Calculated properties

| compound | symmetry | case | measured | functional | remark | result |
|---|---|---|---|---|---|---|
| Ge4Sb3Br3 | P2_1/m | - | - | rev-vdW-DF2 | - | formation energy -0.15 eV/atom |
| In4Se3S | Pm-3m | +1.5% uniaxial strain along [111] | - | PET-OMat-S (machine-learned potential) | - | V/N 25.4 Å3/atom |
| rock-salt BaO | Fm-3m | - | shear modulus = 36.79 GPa (rock salt, 296 K, adiabatic, Hill average of single-crystal constants, ultrasonic pulse), C11 = 126 GPa, C12 = 50.03 GPa (rock salt, 298 K), C44 = 33.68 GPa (rock salt, 298 K) | r2SCAN | - | modulus of rigidity (Hill average) 39.68 GPa; VRH Young's modulus 101.2 GPa; elastic constant C11 137.1 GPa; elastic constant C12 43.89 GPa; elastic constant C44 35.63 GPa |
| TiSnO4 | Pnc2 | - | - | LDA | - | calculated direct band gap 2.764 eV |
| Rb2Ni3GeF12 | R-3m | - | - | PBE+U | - | V/N 15.5 Å3/atom |
| AuGaO3 | C2/c | - | - | SevenNet-0 (machine-learned potential) | without LO-TO splitting | highest optical phonon frequency at Γ 593 cm-1 |
| CsScMoWO8 | P3m1 | - | - | PBE | - | V/N 21.1 Å3/atom |
| Sr3Fe2O5Br2 | I4/mmm | +1.5% (001) biaxial strain | - | optB88-vdW | not the ground state | magnetic moment 0.65 μ_B/atom |